Calculated properties

We ran optPBE-vdW on CoFeMnNi (space group No. 160) (+3% equibiaxial strain in (0001)) and found that its density of states N(E) averaged over approximately E_F ± 0.2 eV is 1.415 states/eV per atom, its average Fermi velocity is 2.429 10⁵ m/s, its spin polarization around the Fermi energy is -13.26 % and its max. atomic spin moment m_s is 2.299 μ_B.
We ran HSE06 hybrid DFT on a two-dimensional (2D) nanosheet of SSe3SnZr and found that its calculated smallest direct gap is 1.268 eV.
When Fe5Pd4Pt (space group No. 65) is calculated with EAM (force field) (remark: without LO-TO splitting), the top zone-centre optical mode is 245 1/cm.
When AlMo (space group No. 51) is calculated with PET-OMAD-S (machine-learned potential), the average volume per atom is 14.9 Å³/atom.
We ran HSE06 hybrid DFT on BaLiSi (space group No. 194) (keeping the BaZnSi lattice) and found that its calculated band gap is 0.00 eV.
We ran DFT (PBEsol) on MnPb4Se2Te3 (space group No. 107) (remark: not the ground state) and found that its max. atomic spin moment m_s is 4.375 μ_B.
We ran HLE16 on C16H11N3 (space group No. 2) (pressure: 1 GPa) and found that its harmonic mean of the directional hole effective masses is 3.260 m_0.
When S4Sn3Te4Ti (space group No. 5) (-1.5% equibiaxial strain in (100)) is calculated with PBEsol+DMFT, the largest paramagnetic-state d-shell local moment at long times is 0.049 μ_B, the largest unscreened (instantaneous) d-shell local moment is 1.471 μ_B and the mass enhancement m*/m is 1.021.
When ZrPt2SSe5 (space group P3m1) is calculated with HSE06+D3(BJ), the density of states N(E) averaged over approximately E_F ± 0.2 eV is 0.080 states/eV per atom.
When Ir2NiOsTa2Zn2 (space group No. 115) is calculated with PET-OMat-S (machine-learned potential) (remark: doubtful: it relaxed to a cell whose proportions differ from the given one's by over 8%), the shear modulus (VRH average) is 75.13 GPa, the E_VRH is 203.1 GPa, the elastic stiffness constant C11 is 363.5 GPa, the elastic stiffness constant C12 is 124.6 GPa, the elastic stiffness constant C13 is 199.2 GPa and the elastic stiffness constant C33 is 282.2 GPa.
When Pt3S4Se6V2 (space group No. 156) (+1.5% biaxial strain parallel to (0001), zero out-of-plane strain) is calculated with rev-vdW-DF2, the total magnetic moment per atom is 0.16 μ_B/atom.
We ran r2SCAN+SOC on HfIrSb (space group No. 129) (remark: doubtful: it includes the strain energy of another functional's geometry) and found that its energy relative to the F-43m ordering is 354.6 meV per atom.